Computed values

Crystal & Case & Method & Remark & Result \\
\hline
O$_{2}$/Ge(110):H, with each top-layer Ge bonded to a single H & coverage 0.74 per nm², intact & HSE06-D3//r2SCAN+rVV10 & not checked against measurements; at best metastable, as a reacted form is lower in r2SCAN+rVV10 & adsorption energy (negative if bound) -0.08 eV \\
Al(CH$_{3}$)$_{3}$ adsorbed on the Rh(111) surface precovered with 11.9 × 10^14 Al atoms/cm² & 1.01 nm² cell & r2SCAN+rVV10//rev-vdW-DF2 & the same calculation in rev-vdW-DF2 missed its lab check on clean surfaces; an adsorbed state may be short-lived; the search may have missed a lower arrangement of the layer; the slab's lower magnetic state isn't used & adsorption energy (negative if bound) -0.64 eV \\
SiMe3(NMe2) adsorbed on bare amorphous HfO2 & coverage 0.84 per nm², intact & RPBE-D3//r2SCAN+rVV10 & not checked against measurements; one small patch, and a learned potential made the glass & adsorption energy (negative if bound) -1.56 eV \\
Ru(acac)3 adsorbed on Al-terminated RuAl(100) precovered with 2.5 CH3 per nm² & 1.61 nm² cell, acac: acetylacetonate & rev-vdW-DF2 & this method missed its lab check on clean surfaces & adsorption energy (negative if bound) -3.67 eV; change in adsorption energy from the clean surface (positive if weaker) -0.18 eV \\
Al(CH$_{3}$)$_{3}$ adsorbed on Al/Ni-terminated NiAl(110) precovered with 1.2 dmap per nm² & 1.64 nm² cell, dmap: 1-dimethylamino-2-propoxide & rev-vdW-DF2 & this method missed its lab check on clean surfaces; the layer rearranges into a lower form than its reference; the search may have missed a lower arrangement of the layer & adsorption energy (negative if bound) -1.03 eV \\
CH$_{3}$CH(CH$_{3}$)OH adsorbed on the Mo(110) surface precovered with 10.7 × 10^14 F atoms/cm² & 1.12 nm² cell & rev-vdW-DF2 & this method missed its lab check on clean surfaces; the layer has a lower arrangement that the search missed & adsorption energy (negative if bound) -1.48 eV; change in adsorption energy from the clean surface (positive if weaker) -0.46 eV \\
Mo(CO)6 adsorbed on Mo/Si-terminated tetragonal MoSi2(110) & - & r2SCAN+rVV10//rev-vdW-DF2 & the same calculation in rev-vdW-DF2 missed its lab check & adsorption energy (negative if bound) -1.25 eV; formation energy (against Mo(s), CH4(g), H2O(g) and H2(g)) 11.91 eV \\
AlH(CH$_{3}$)$_{2}$ on Al/Co-terminated CoAl(110) in the presence of preadsorbed PF$_{3}$ (3.3 × 10¹⁴ cm⁻²) & 0.91 nm² cell & optB88-vdW//rev-vdW-DF2 & the same calculation in rev-vdW-DF2 missed its lab check on clean surfaces; a pose with a barely broken bond is lower; an adsorbed state may be short-lived; only a state on top of the layer, and a chemisorbed one may have been missed; it may split as it lands & adsorption energy (negative if bound) -0.53 eV \\
MeOH adsorbed on GaAs(100)-(2×2), ending in As-S pairs & coverage 0.78 per nm², intact & r2SCAN+rVV10 & not checked against measurements & adsorption energy (negative if bound) -0.55 eV \\
EtOH adsorbed on amorphous Ta2O5 with 4.7 OH per nm² & coverage 0.79 per nm², intact & HSE06-D3//r2SCAN+rVV10 & not checked against measurements; one small patch, and a learned potential made the glass; the surface is metastable, as it has a lower form & adsorption energy (negative if bound) -0.95 eV \\
Si2H6 adsorbed on Si-terminated PtSi(011) (axes b < a < c) precovered with 3.8 CH2CHCH2 per nm² & 1.58 nm² cell & rev-vdW-DF2 & this method missed its lab check on clean surfaces & adsorption energy (negative if bound) -0.38 eV; change in adsorption energy from the clean surface (positive if weaker) -0.03 eV \\
phenol adsorbed on bare monoclinic ZrO2(-111) & coverage 0.75 per nm², intact & ωB97M-V//r2SCAN+rVV10 & at best metastable, as a reacted form is lower in r2SCAN+rVV10 & adsorption energy (negative if bound) -1.73 eV \\
BCl$_{3}$ adsorbed on GaN(10$\bar{1}$0), with one F on each top Ga and one H on each top N & coverage 1.01 per nm², intact & RPBE-D3//r2SCAN+rVV10 & not checked against measurements; at best metastable, as a reacted form is lower in r2SCAN+rVV10 & adsorption energy (negative if bound) -0.42 eV \\
SiCl$_{4}$* on Si-terminated CoSi$_{2}$(111) precovered with 16.1 Si*/nm² & 1.12 nm² cell & optB88-vdW//rev-vdW-DF2 & the same calculation in rev-vdW-DF2 missed its lab check on clean surfaces & adsorption energy (negative if bound) -0.48 eV; change in adsorption energy from the clean surface (positive if weaker) 0.03 eV \\
PH3 adsorbed on bare Cu(110) & coverage 0.93 per nm², intact & RPBE & the same calculation in r2SCAN+rVV10 missed its lab check & adsorption energy (negative if bound) -0.48 eV \\
trisilylamine adsorbed on fluorinated bixbyite In2O3(111), with 3.4 bridging F per nm² & coverage 0.56 per nm², intact & HSE06-D3//r2SCAN+rVV10 & not checked against measurements; at best metastable, as a reacted form is lower in r2SCAN+rVV10; a bond of the surface opens & adsorption energy (negative if bound) -1.44 eV \\
NbCl$_{5}$ on Si-terminated NbSi$_{2}$(10$\bar{1}$2) with 16.9 Nb atoms per nm² preadsorbed & 1.53 nm² cell & optB88-vdW//rev-vdW-DF2 & the same calculation in rev-vdW-DF2 missed its lab check on clean surfaces; the surface itself rearranges; the layer rearranges into a lower form than its reference; an adsorbed state may be short-lived; it may split as it lands; the layer is metastable & adsorption energy (negative if bound) -6.81 eV \\
adsorbed CH$_{2}$NCCH on the Al/Cu-terminated (001) facet of the η2 phase of CuAl (lattice parameters a > c > b) & - & r2SCAN+rVV10//rev-vdW-DF2 & the same calculation in rev-vdW-DF2 missed its lab check & adsorption energy (negative if bound) -3.70 eV; formation energy (against CH4(g), NH3(g) and H2(g)) 4.32 eV \\
IrF6 adsorbed on Ir(211) precovered with 3.7 Si per nm² & 1.09 nm² cell & rev-vdW-DF2 & this method missed its lab check on clean surfaces; it may split as it lands & adsorption energy (negative if bound) -4.00 eV \\
MoOCl$_{4}$ on the N(CH$_{3}$)$_{2}$-modified Mo$_{3}$Si(110) slab (silicon termination, initial N(CH$_{3}$)$_{2}$ surface density 3.0 per nm²) & 1.35 nm² cell & r2SCAN+rVV10//rev-vdW-DF2 & the same calculation in rev-vdW-DF2 missed its lab check on clean surfaces & adsorption energy (negative if bound) -3.45 eV; change in adsorption energy from the clean surface (positive if weaker) 0.22 eV \\
CF$_{2}$ on the bare NiO(100) surface & coverage 0.73 per nm², intact & rev-vdW-DF2//r2SCAN+rVV10 & not checked against measurements; no Hubbard U & adsorption energy (negative if bound) -1.83 eV \\
ClF$_{3}$ on the bare InP(110) surface & coverage 0.68 per nm², intact & HSE06-D3//r2SCAN+rVV10 & the same calculation in r2SCAN+rVV10 missed its lab check; at best metastable, as a reacted form is lower in r2SCAN+rVV10 & adsorption energy (negative if bound) -0.91 eV \\
acetylacetone (enol) adsorbed on bare Si(111), with adatoms and rest atoms (2×2) & coverage 0.65 per nm², intact & RPBE-D3//r2SCAN+rVV10 & the same calculation in r2SCAN+rVV10 missed its lab check; at best metastable, as a reacted form is lower in r2SCAN+rVV10 & adsorption energy (negative if bound) -1.43 eV \\
Ti(N(CH3)2)2Cl2 adsorbed on Al-terminated Al3Ti(110) precovered with 2.9 CH3CH(CH2)CH3 per nm² & 1.4 nm² cell & rev-vdW-DF2 & this method missed its lab check on clean surfaces; the layer rearranges into a higher form than its reference, and a lower one may exist; the search may have missed a lower arrangement of the layer & adsorption energy (negative if bound) -1.09 eV; change in adsorption energy from the clean surface (positive if weaker) 1.08 eV \\
RhCl3 adsorbed on Al/Rh-terminated RhAl(110) precovered with 11.9 H per nm² & 1.01 nm² cell & rev-vdW-DF2 & this method missed its lab check on clean surfaces; it may split as it lands & adsorption energy (negative if bound) -4.60 eV \\
trimethylindium molecule adsorbed on the bare (100) surface of ZrN & coverage 0.73 per nm², intact & vdW-DF2 & the same calculation in r2SCAN+rVV10 missed its lab check; at best metastable, as a reacted form is lower in r2SCAN+rVV10 & adsorption energy (negative if bound) -1.07 eV \\
NO over chlorinated rutile TiO$_{2}$(110) bearing Cl at 2.6 nm⁻² in terminal and 2.6 nm⁻² in bridging sites & coverage 0.87 per nm², intact & rev-vdW-DF2//r2SCAN+rVV10 & not checked against measurements; depends on the slab's thickness & adsorption energy (negative if bound) -0.50 eV \\
CH3 adsorbed on Al-terminated θ-CuAl2(001) precovered with 2.2 dmap per nm² & 1.83 nm² cell, dmap: 1-dimethylamino-2-propoxide & rev-vdW-DF2 & this method missed its lab check on clean surfaces; the surface itself rearranges & adsorption energy (negative if bound) -2.18 eV \\
SiCl$_{4}$ adsorbed on Si-terminated IrSi(011) (axes b < a < c) with 7.6 Cl per nm² adsorbed beforehand & 1.57 nm² cell & r2SCAN+rVV10//rev-vdW-DF2 & the same calculation in rev-vdW-DF2 missed its lab check on clean surfaces & adsorption energy (negative if bound) -0.36 eV; change in adsorption energy from the clean surface (positive if weaker) 0.17 eV \\
Sc(Me-amd)Cp2 adsorbed on Al/Sc-terminated Al3Sc(111) precovered with 10.3 Sc per nm² & 2.03 nm² cell, Me-amd: N,N'-dimethylacetamidinate & RPBE//rev-vdW-DF2 & the same calculation in rev-vdW-DF2 missed its lab check on clean surfaces; the program warned about an electronic state; an adsorbate's ring lies on the surface, and has nearly left its metal; an adsorbed state may be short-lived; it may split as it lands & adsorption energy (negative if bound) -1.29 eV \\
Zn(C$_{2}$H$_{5}$)$_{2}$ adsorbed on Ru(0001) precovered with hexafluoroacetylacetonate at 1.3 per nm² & 1.59 nm² cell, hfac: hexafluoroacetylacetonate & rev-vdW-DF2 & this method missed its lab check on clean surfaces; an adsorbed state may be short-lived; it may split as it lands & adsorption energy (negative if bound) -0.50 eV \\
Ti(C$_{6}$H$_{6}$)$_{2}$ on H-covered, Si-terminated TiSi$_{2}$(111) (C54 phase, H coverage 13.2 nm⁻²) & 1.82 nm² cell & rev-vdW-DF2 & this method missed its lab check on clean surfaces; the surface itself rearranges; the layer rearranges into a lower form than its reference; the layer has a lower arrangement that the search missed; the search may have missed a lower arrangement of the layer; may include a further rebuilding of the surface & adsorption energy (negative if bound) -0.77 eV \\